gas-phase dissociative ionization e⁻ + AlEt → Al⁺ + C2H5 + 2 e⁻; B2GP-PLYP-D3(BJ)//ωB97X-D3(BJ) (remark: not checked against measurements); thermochemical threshold energy at 0 K 8.58 eV
single Ir adatom at an A-type step on Ir(111); r2SCAN+rVV10; distance to the nearest Ir atom (at the step's foot) 2.52 Å; Bader charge (at the step's foot) -0.05 e; magnitude of its Hirshfeld spin moment (at the step's foot) 0.29 μB
reaction Ru(Me-amd)2* + H* → Ru(Me-amd)* + HMe-amd* on Ru(10-11), HMe-amd: N,N'-dimethylacetamidine, Me-amd: N,N'-dimethylacetamidinate; rev-vdW-DF2 (remark: this method missed its lab check; the saddle is only one stage's, and another may be higher; DFT didn't follow the whole path); activation barrier from the separately adsorbed reactants 2.35 eV
an isolated pair of neutral Ca and Pt atoms, lowest electronic state found, the interaction energy over the bare nuclei's repulsion; scalar-relativistic r2SCAN (remark: not checked against measurements); screening function (0.7 Å apart) 0.0210; screening function (0.8 Å apart) 0.0140; screening function (0.9 Å apart) 0.00941
gaseous HfO(OH)2, name: dihydroxooxohafnium; binary-encounter-Bethe (BEB) theory on Hartree-Fock orbitals with an ωB97M-V threshold (remark: not checked against measurements; Hartree-Fock's electronic state may differ from DFT's); electron-impact ionization rate coefficient (Maxwellian electrons, kT = 2 eV) 2e-16 m³/s; electron-impact ionization rate coefficient (Maxwellian electrons, kT = 3 eV) 1.7e-15 m³/s; electron-impact ionization rate coefficient (Maxwellian electrons, kT = 5 eV) 1.1e-14 m³/s; electron-impact ionization rate coefficient (Maxwellian electrons, kT = 10 eV) 6e-14 m³/s
BN (F-43m), interstitial Li, charge +1, no free-carrier scattering, 1e20 defects/cm³; r2SCAN + T-matrix and Boltzmann transport (remark: this method missed its lab check on dopants that give free carriers; the defect's scattering is probably a little low); lattice thermal conductivity at 200 K 1260 W/(m K); lattice thermal conductivity at 400 K 440 W/(m K); lattice thermal conductivity at 600 K 316 W/(m K)
hydroxyl-covered β-Ga2O3(010) (terminal OH: 5.8/nm², bridging OH: 5.8/nm²) after an uptake of 4.4 HF/nm², removal of one surface atom as H2O(g), 1.37 nm² cell; rev-vdW-DF2//r2SCAN+rVV10 (remark: not checked against measurements; an upper bound); removal energy (at the easiest site found, with any ligands taken from the surface) 0.89 eV
Cu at the coincidence-lattice interface between Rh(111) and Si-terminated 3C-SiC(111), one solute atom per 0.75 nm², matched at 4:3 surface cells, rotated by 30°, SiC strained by 0.7% and 0.7%; r2SCAN (remark: this method missed its lab check; an idealized interface, with no sites tried inside the SiC; the conductor would break within itself first; includes a transfer of charge that parted faces wouldn't have); Rice-Wang change in the work of separation per solute atom (negative if embrittling) (solute on the SiC fracture surface) 0.34 eV; change in the work of separation per area (solute on the SiC fracture surface) 0.07 J/m²
gaseous MoO(acac)2⁻, quartet, anion of: bis(acetylacetonato)oxomolybdenum; ωB97X-D3(BJ) (remark: a ground state's spin is unsure); shortest Mo-O distance (center to ligand) 1.667 Å; longest Mo-O distance (center to ligand) 1.976 Å; smallest O-Mo-O angle 82 degrees; largest O-Mo-O angle 145 degrees
a-In-Zn-O (cation ratio In:Zn = 5:1), In atom (bonded to 6 O; 2.89 Å from the defect) at interstitial H (charge +1; as a hydroxyl; nearest metals In at 2.6 Å, In at 2.7 Å, In at 2.9 Å, In at 3.0 Å and In at 3.2 Å); r2SCAN (remark: such values missed their lab check, which had only other elements; a learned potential made the glass; the sign means little, as η is near 1); quadrupole coupling C_Q of ¹¹⁵In 182 MHz; field-gradient asymmetry η 0.94
the aqueous cleavage of the Si-O bond of Si(OSiH3)F2-OSiH3 (a cluster model of SiO2) by two HF, 3 further explicit waters, etchant at 1 mol/L, its parts already together, associative path; B3LYP-D4/C-PCM (remark: this method missed its lab check); Gibbs energy rise at 25 °C (between the two points that set ωB97M-V's barrier) 66.6 kJ/mol
1,2,4-triazole adsorbed on bare β-Mo2N(001), coverage 0.69 per nm², intact; vdW-DF2 (remark: the surface is metastable, as it has a lower form); shortest bond from adsorbate C to surface Mo 2.29 Å
reaction [Ru(H2O)6]³⁺ + C5H7O2⁻ ⇌ [Ru(C5H7O2)(H2O)4]²⁺ + 2 H2O in aqueous solution, ligand, in any protonation state: acetylacetonate; ωB97M-V/SMD//B3LYP-D4 with 12 explicit outer waters (remark: this method missed its lab check; the method's mean absolute error on like measurements is 1.8 log units); log10 of the binding constant at 25 °C 16.4; standard Gibbs energy of reaction at 25 °C -93.8 kJ/mol
MoO2Cl2 adsorbed on Mo(110) already carrying 16.9 Si adatoms per square nanometre, 1.12 nm² cell; r2SCAN+rVV10//rev-vdW-DF2 (remark: the same calculation in rev-vdW-DF2 missed its lab check on clean surfaces; the surface itself rearranges; the layer rearranges into a higher form than its reference, and a lower one may exist; a ligand has nearly left the adsorbed molecule); adsorption energy (negative if bound) -1.99 eV
gas-phase dissociative electron attachment e⁻ + 2-C4F6 → CF3CC⁻ + CF3, parent molecule: hexafluoro-2-butyne; PBE0-D3(BJ)//ωB97X-D3(BJ) (remark: not checked against measurements); thermochemical threshold energy at 0 K 1.33 eV
an O vacancy near the interface of amorphous Al2O3 on amorphous In3GaZn2O8, 2.4 Å into the amorphous In3GaZn2O8 from interface 2, total charge 0, reaction: the O vacancy + H2 → 2 H on its cations; r2SCAN+rVV10 (remark: one path at one site in one model; not checked against measurements); forward barrier 1.36 eV; reverse barrier 0.88 eV; reaction energy (final less initial state) 0.48 eV
gas-phase ligand exchange between WCl6 and Al(C2H5)3 to form W(C2H5)Cl5 and Al(C2H5)2Cl; PBE0-D3(BJ)//ωB97X-D3(BJ) (remark: not checked against measurements); reaction enthalpy at 298 K -75.7 kJ/mol
bare a-InGaZnO4, C atom (bonded to 3 H and In; C-In 2.18 Å) of intact adsorbed (3-dimethylaminopropyl)dimethylindium, coverage 0.86 per nm²; r2SCAN ΔSCF on r2SCAN+rVV10 geometries (remark: not checked against measurements; one small patch, and a learned potential made the glass; partly dissociated, with a bond stretched by over 18%; at best metastable, as a reacted form is lower); core-level C 1s binding-energy shift (relative to C bonded to 3 H and In in gaseous InMe2(dmp)) 1.54 eV; initial-state part of the C 1s shift (relative to C bonded to 3 H and In in gaseous InMe2(dmp)) 2.73 eV; final-state (screening) part of the C 1s shift (relative to C bonded to 3 H and In in gaseous InMe2(dmp)) -1.19 eV
nickel monosilicide (Pnma), stoichiometric crystal; RPBE + transition-state theory with r2SCAN vibrations (remark: the same calculation in r2SCAN missed its lab check on diffusion in compounds; a lower path may exist); Arrhenius activation energy at 300 °C of the net-transport (not tracer) diffusivity of Ni (along a) 3.07 eV; log10 of the net-transport (not tracer) diffusivity of Ni in cm²/s at 100 °C (along a) -41.8; log10 of the net-transport (not tracer) diffusivity of Ni in cm²/s at 300 °C (along a) -27.4; log10 of the net-transport (not tracer) diffusivity of Ni in cm²/s at 400 °C (along a) -23.3
reactant complex of the gas-phase reaction Si(CH3)3(N(CH3)2) + Si(OH)3(Si(OH)3) → Si(CH3)3(Si(OH)3) + Si(OH)3(N(CH3)2), singlet; second reactant: a molecular model of an oxygen vacancy, which is an Si-Si bond; surface modeled: silica; r2SCAN-D4//ωB97X-D3(BJ) (remark: not checked against measurements); enthalpy at 298 K relative to the separated reactants -50.0 kJ/mol
bismuth-doped Hf0.5Zr0.5O2 in the polar Pca2_1 phase, Bi on 18.8% of cation sites with compensating V_O on 4.69% of O sites, stress-free, one quasi-random Hf13Zr13Bi6O61 cell; PBEsol (remark: the polar phase is strongly distorted); mean static permittivity (at fixed strain) 30.7; static permittivity along the long axis a (at fixed strain) 27.9; static permittivity along b (at fixed strain) 32.2; static permittivity along the polar axis c (at fixed strain) 32.1
methylated a-SiO2 representing SiOCH, with surface densities of 2.8 nm⁻² for Si-CH3 and 1.4 nm⁻² for OH, reaction [C5H15N2Si]* + Ru(tmm)(CO)3 → [C5H15N2Si]Ru(tmm)(CO)2* + CO (Ru(tmm)(CO)3 = tricarbonyl(trimethylenemethane)ruthenium) at a full inhibitor layer of tris(dimethylamino)(methyl)silane (bound by SiMe(NMe2)3 + H* → SiC5H15N2* + C2H7N; 0.7 per nm²), 1.45 nm² cell, gas at 10 Pa; transition-state theory on HSE06-D3(BJ)//r2SCAN+rVV10 (remark: not checked against measurements; an unconfirmed saddle; one patch of a glass that a learned potential made; the slab may have a lower form; with estimated vibrations); log10 of the net rate per site in s⁻¹, ignoring competing reactions (150 °C) -19.2; log10 of the net rate per site in s⁻¹, ignoring competing reactions (250 °C) -15.7; log10 of the net rate per site in s⁻¹, ignoring competing reactions (350 °C) -13.2
the gas-phase ion-pair formation e⁻ + Si(GeH3)(OMe)3 → Si(GeH3)(OMe)2⁺ + OCH3⁻ + e⁻; ωB97M-V//ωB97X-D3(BJ) (remark: not checked against measurements); thermochemical threshold energy at 0 K 9.44 eV
bare TiN(100), ordered monolayer of the thiol C6H6S (R-SH → RS* + ½ H2, R = phenyl), 3.74 molecules per nm², 1 per cell; r2SCAN+rVV10 on rev-vdW-DF2 geometries (remark: not checked against measurements); reaction energy per molecule (from the uncoated surface and the gas, negative if favourable) -1.74 eV; work function of the uncoated surface 2.80 eV
layered hexagonal (held flat) GaN with La on 33.3% of the cation sites, clamped to the wurtzite phase's (0001) plane at +2% biaxial strain, one quasi-random Ga32La16N48 cell; r2SCAN+rVV10 (remark: not checked against measurements); lattice constant a 3.500 Å; lattice constant c 5.618 Å
the gas-phase dissociative electron attachment e⁻ + RhO(OH) → Rh(OH) + O⁻; B2GP-PLYP-D3(BJ)//ωB97X-D3(BJ) (remark: not checked against measurements); thermochemical threshold energy at 0 K 2.99 eV
P42/nmc tetragonal Hf0.5Zr0.5O2, Y on 6.25% of cation sites, compensating O vacancies on 1.56% of O sites, clamped to the polar phase's (001) plane at -1% biaxial strain, in its own lowest orientation, one quasi-random Hf15Zr15Y2O63 cell; LDA (remark: not checked against measurements); shortest edge of the pseudocubic cell 4.962 Å; middle edge of the pseudocubic cell 5.049 Å; longest edge of the pseudocubic cell 5.155 Å
Si0.5Ge0.5(100)-(2×1), with one H on each dimer atom, after replacing 6.5 H per nm² by Br, 1.23 nm² cell; r2SCAN+rVV10 (remark: one random arrangement of the alloy); number of broken back bonds in the cell 0.0
GaN(0001), with three F for every four top Ga atoms, etch step *GaF2 + *N + HF(g) + HF(g) → *GaF2-F + *N-H + HF(g) (HF splitting its H-F bond over GaF2 and N, with a second HF as the proton's relay), 1.05 nm² cell; r2SCAN+rVV10 (remark: other bonds change too; the polar slab has an unscreened field; the product isn't quite the equation's); zero-point correction to the reaction energy (from the separated reactants to the separated products) 0.11 eV
the aqueous half-reaction [Cu(C2H3N3)(H2O)5]²⁺ + e⁻ ⇌ [Cu(C2H3N3)(H2O)2]⁺ + 3 H2O, ligand, in any protonation state: 1,2,4-triazole; LC-ωPBE-D3(BJ)/SMD//B3LYP-D4 with no outer waters and a literature proton hydration energy (remark: the same calculation in ωB97M-V/SMD missed its lab check; the method's mean absolute error on like measurements is 0.44 V); standard reduction potential vs SHE 0.93 V
wurtzite zinc oxide, copper substitutional on zinc (Cu_Zn), charge +1, spin 1, about C1 symmetry, nucleus: O with 1 Cu at 1.91 Å and 3 Zn at 1.99 to 2.02 Å, 1.91 Å from the atom with the most spin; PBEsol on HSE06 geometries (remark: the sign means little, as η is near 1); quadrupole coupling eQVzz/h of ¹⁷O -1.03 MHz
HZO (Pc), aluminum substitutional on hafnium (Al_Hf), polar orthorhombic phase, Hf and Zr in alternate (001) planes, charge +1, spin 1, about C1 symmetry, nucleus: Zr with 7 O at 2.04 to 2.29 Å, 3.8 Å from the atom with the most spin; PBEsol on HSE06 geometries (remark: a lower, rearranged state exists; the isotropic part is numerically unsure by about 3 MHz; the isotropic part lacks core polarization); isotropic ⁹¹Zr hyperfine coupling a 3.20 MHz